Simulation summary

| Crystal | Symmetry | Functional | Result |
|---|---|---|---|
| hexagonal Zr₂VRe₃ | P6₃/mmc, no. 194 | DFT (r2SCAN) | mass per unit volume 12.78 g/cm3; cohesive energy 6.88 eV per atom; DOS at the Fermi level 0.72 per eV per atom |
| Mn(PF6)I | Imma | hybrid DFT (HSE06) | calculated band-gap energy 4.69 eV |